First-principles data

r²SCAN+U+rVV10 predicts that KHgMnBr$_5$ (C2/c) has a m$_e$* of 0.60 m_0.
DFT-r2SCAN gives LaZr$_2$F$_{11}$ (Ibam) a m$_e$* of 3.30 m_0.
r²SCAN+U predicts that TlFe(PO4)2 (C2/m) has a m$_e$* of 1.80 m_0.
r²SCAN+rVV10 predicts that silicon ditelluride (SiTe$_2$) (I$\bar{4}$2d) has a m$_e$* of 0.50 m_0.
DFT-r2SCAN gives Na$_2$NiSe$_2$ (Cmc2$_1$) a m$_e$* of 0.75 m_0.
r²SCAN+rVV10 predicts that TlSO2Cl (P2_1) has a m$_e$* of 3.40 m_0.
r²SCAN+rVV10 gives lead(II) hexanoate (C$_{12}$H$_{22}$O$_4$Pb) (P$\bar{1}$) a m$_e$* of 3.10 m_0.
r²SCAN+rVV10 gives BaPuBr4 (C2/c) a m$_e$* of 2.40 m_0.
DFT-r2SCAN gives YAgCdF$_6$ (P4$_2$nm) a m$_e$* of 0.57 m_0.
DFT-r2SCAN gives La$_2$YRhO$_6$ (P2$_1$/c) a m$_e$* of 1.20 m_0.
r²SCAN+U gives CrWO$_4$ (Pc) a m$_e$* of 1.50 m_0.
r²SCAN+U gives Cs3Li2UCl9 (P-3m1) a m$_e$* of 13.00 m_0.